r2SCAN+rVV10 run on monoclinic La4PCl5 (C2/m, #12) finished: energy of formation = -2.33 eV/atom